We ran r2SCAN on monoclinic La₂OS₂ [P2₁/c, monoclinic] and found that its r2SCAN high-frequency relative permittivity is 5.74.